[HSE06] LuPb2 (I4/mmm), (100) surface, 5.8 Å film: calculated bandgap energy = 0.00 eV
[r2SCAN] Mg4La2PtPd (Amm2): calculated bandgap energy = 0.00 eV
[HSE06] SrBe2P2 (I4/mmm), (101) surface, 10.5 Å film: calculated bandgap energy = 1.51 eV
[HSE06] AgAl3AsPTe2 (I212121): calculated bandgap energy = 1.37 eV
[AM05] TiS (P63/mmc), (11-20) surface, 11.2 Å film: calculated bandgap energy = 0.00 eV
[HSEsol] Ba2Zr3O8 (C2/m): calculated bandgap energy = 5.42 eV
[HSE06] LuPd2Si (Pnma): calculated bandgap energy = 0.00 eV
[LDA] CdSnS2 (P63mc): calculated bandgap energy = 0.84 eV
[HSE12s] Sr2AgBi (Fm-3m), (110)-oriented surface, 14.0 Å film: calculated bandgap energy = 0.00 eV
[HSE06] CsPdTe (C2/m): calculated bandgap energy = 0.00 eV
[optB88-vdW] SrAs (P-6m2): calculated bandgap energy = 0.00 eV
[HISS+SOC] PtPdCu2 (Fm-3m): calculated bandgap energy = 0.00 eV
[HSE12s] BaAuNiSn2, (100) film, about 9 Å thick (on the ordered crystal's own axes), with In for the outermost Sn: calculated bandgap energy = 0.00 eV
[vdW-DF2] CaNiO3 (I4/mcm), (100) surface, 10.1 Å film: calculated bandgap energy = 0.00 eV
[r2SCAN+rVV10] Sn4Zn4Te5Se3 (Cmm2): calculated bandgap energy = 0.00 eV
[HSE06] Be2Hf (P6/mmm), (11-20)-oriented surface, 5.7 Å film: calculated bandgap energy = 0.00 eV
[HISS] AgInBi (Immm), (001)-oriented surface, 11.7 Å film: calculated bandgap energy = 0.00 eV
[HISS] Fe3Al2B2 (Cmmm): calculated bandgap energy = 0.00 eV
[HSE06] Ti2RuNiBi2 (I-42d): calculated bandgap energy = 0.67 eV
[r2SCAN] LaPb (I41/amd), (001)-oriented surface, 5.5 Å film: calculated bandgap energy = 0.00 eV
[PBEsol] ScAg2Zn (P4mm), (110)-oriented surface, 7.0 Å film: calculated bandgap energy = 0.00 eV
[HSE12s] ZrGa2Al3 (C2/c): calculated bandgap energy = 0.00 eV
[HSE06] Hg2MgZn3SSe5 (Cm): calculated bandgap energy = 1.58 eV
[evGW0@r2SCAN] CaAl2Se4 (I422), (100)-oriented surface, 7.4 Å film: calculated bandgap energy = 5.35 eV